{"compound": "bare Al(111)", "system": "ordered monolayer of the phosphonic acid C7H9O3P (R-PO(OH)2 → RPO3H* + ½ H2, R = benzyl), 4.15 molecules per nm², 2 per cell", "method": "rev-vdW-DF2", "remark": "this kind of calculation missed its lab check", "molecular layer thickness, taken as the vertical distance from the uncoated surface's top atom to the layer's top atom, H not counted [Å]": 7.9}
{"compound": "(111) face of bare iridium", "system": "ordered monolayer of the thiol C11H25NS (R-SH → RS* + ½ H2, R = 11-aminoundecyl), molecular coverage 5.24 nm⁻², 1 per periodic cell", "method": "rev-vdW-DF2", "remark": "this kind of calculation missed its lab check", "molecular layer thickness, taken as the vertical distance from the uncoated surface's top atom to the layer's top atom, H not counted [Å]": 17.1}
{"compound": "(111) face of bare platinum", "system": "ordered monolayer of the sulfonic acid C4H10O3S (R-SO3H → RSO3* + ½ H2, R = butyl), molecular coverage 5 nm⁻², 1 per periodic cell", "method": "rev-vdW-DF2", "remark": "this kind of calculation missed its lab check; includes a rearrangement of the surface", "molecular layer thickness, taken as the vertical distance from the uncoated surface's top atom to the layer's top atom, H not counted [Å]": 7.4}
{"compound": "hydroxylated rutile SnO2(110), with 4.7 terminal OH and 4.7 bridging OH per nm²", "system": "ordered monolayer of the aminosilane C12H29NSi (O-H* + R-SiMe2(NMe2) → O-SiMe2R* + HNMe2, R = octyl), 3.11 molecules per nm², 2 per cell", "method": "rev-vdW-DF2", "remark": "this kind of calculation missed its lab check; sensitive to the slab's thickness", "molecular layer thickness, taken as the vertical distance from the uncoated surface's top atom to the layer's top atom, H not counted [Å]": 10.8}
{"compound": "adsorbate-free NiAl(110)", "system": "ordered monolayer of the phosphonic acid C18H39O3P (R-PO(OH)2 → RPO3H* + ½ H2, R = octadecyl), molecular coverage 4.33 nm⁻², 1 per periodic cell", "method": "rev-vdW-DF2", "remark": "this kind of calculation missed its lab check", "molecular layer thickness, taken as the vertical distance from the uncoated surface's top atom to the layer's top atom, H not counted [Å]": 21.1}
{"compound": "bare RuAl(110)", "system": "ordered monolayer of the carboxylic acid C7HF5O2 (R-COOH → RCOO* + ½ H2, R = pentafluorophenyl), 3.99 molecules per nm², 2 per cell", "method": "rev-vdW-DF2", "remark": "this kind of calculation missed its lab check; r2SCAN+rVV10's magnetism here may be an artefact", "molecular layer thickness, taken as the vertical distance from the uncoated surface's top atom to the layer's top atom, H not counted [Å]": 8.1}
{"compound": "pristine α-Al₂O₃(1-102)", "system": "ordered monolayer of the thiol C18H38S (R-SH → RS* + H*, R = octadecyl, H* on a surface anion), molecular coverage 4.11 nm⁻², 1 per periodic cell", "method": "rev-vdW-DF2", "remark": "this kind of calculation missed its lab check", "molecular layer thickness, taken as the vertical distance from the uncoated surface's top atom to the layer's top atom, H not counted [Å]": 17.7}
{"compound": "bare WC(0001), ending in W", "system": "ordered monolayer of the phosphonic acid C12H27O3P (R-PO(OH)2 → RPO3H* + ½ H2, R = dodecyl), molecular coverage 3.42 nm⁻², 1 per periodic cell", "method": "rev-vdW-DF2", "remark": "this kind of calculation missed its lab check", "molecular layer thickness, taken as the vertical distance from the uncoated surface's top atom to the layer's top atom, H not counted [Å]": 12.7}
{"compound": "hydroxylated (-111) surface of monoclinic ZrO₂, with 4.5 bridging OH per square nanometre", "system": "ordered monolayer of the silanetriol C6H8O3Si (O-H* + R-Si(OH)3 → O-Si(OH)2R* + H2O, R = phenyl), molecular coverage 2.25 nm⁻², 1 per periodic cell", "method": "rev-vdW-DF2", "remark": "this kind of calculation missed its lab check; the silanes aren't cross-linked; protons moved, so the layer isn't quite the equation's product; includes a rearrangement of the surface", "molecular layer thickness, taken as the vertical distance from the uncoated surface's top atom to the layer's top atom, H not counted [Å]": 4.1}
{"compound": "(111) face of bare silver", "system": "ordered monolayer of the phosphonic acid C18H39O3P (R-PO(OH)2 → RPO3* + H2, R = octadecyl), molecular coverage 3.47 nm⁻², 1 per periodic cell", "method": "rev-vdW-DF2", "remark": "this kind of calculation missed its lab check", "molecular layer thickness, taken as the vertical distance from the uncoated surface's top atom to the layer's top atom, H not counted [Å]": 17.9}
{"compound": "bare tetragonal SrTiO3(001), TiO2-ended", "system": "ordered monolayer of the amine C8H19N (R-NH2 → RNH2*, R = octyl), 4.95 molecules per nm², 3 per cell", "method": "rev-vdW-DF2", "remark": "this kind of calculation missed its lab check", "molecular layer thickness, taken as the vertical distance from the uncoated surface's top atom to the layer's top atom, H not counted [Å]": 10.9}
{"compound": "bare Cu(100)", "system": "ordered monolayer of the amine C6H7N (R-NH2 → RNH2*, R = phenyl), 4.51 molecules per nm², 2 per cell", "method": "rev-vdW-DF2", "remark": "this kind of calculation missed its lab check; not every molecule is bonded to the surface", "molecular layer thickness, taken as the vertical distance from the uncoated surface's top atom to the layer's top atom, H not counted [Å]": 5.9}
{"compound": "adsorbate-free GaN(10-10)", "system": "ordered monolayer of the alcohol C8H18O (R-OH → RO* + H*, R = octyl, H* on a surface anion), molecular coverage 2.43 nm⁻², 2 per periodic cell", "method": "rev-vdW-DF2", "remark": "this kind of calculation missed its lab check", "molecular layer thickness, taken as the vertical distance from the uncoated surface's top atom to the layer's top atom, H not counted [Å]": 6.1}
{"compound": "Si(111), with one OH on each top Si atom", "system": "ordered monolayer of the aminosilane C22H49NSi (O-H* + R-SiMe2(NMe2) → O-SiMe2R* + HNMe2, R = octadecyl), molecular coverage 2.23 nm⁻², 2 per periodic cell", "method": "rev-vdW-DF2", "remark": "this kind of calculation missed its lab check", "molecular layer thickness, taken as the vertical distance from the uncoated surface's top atom to the layer's top atom, H not counted [Å]": 11.8}
{"compound": "(110) face of bare tantalum", "system": "ordered monolayer of the carboxylic acid C7H6O2 (R-COOH → RCOO* + ½ H2, R = phenyl), molecular coverage 4.35 nm⁻², 2 per periodic cell", "method": "rev-vdW-DF2", "remark": "this kind of calculation missed its lab check; a carboxylate has bent over, and binds through its carbon too", "molecular layer thickness, taken as the vertical distance from the uncoated surface's top atom to the layer's top atom, H not counted [Å]": 5.9}
{"compound": "hydroxylated (001) surface of monoclinic HfO₂, with 7.6 bridging OH per square nanometre", "system": "ordered monolayer of the aminosilane C22H49NSi (O-H* + R-SiMe2(NMe2) → O-SiMe2R* + HNMe2, R = octadecyl), molecular coverage 2.53 nm⁻², 2 per periodic cell", "method": "rev-vdW-DF2", "remark": "this kind of calculation missed its lab check", "molecular layer thickness, taken as the vertical distance from the uncoated surface's top atom to the layer's top atom, H not counted [Å]": 13.6}